Calculated properties

## Hf(10-11) [P6_3/mmc]/Ta2C(01-11) [P-3m1] interface
r2SCAN+rVV10 results
work of separation: 4.90 J/m^2
shortest nearest-neighbor distance across the interface: 2.29 Å
junction contact potential: -0.390 eV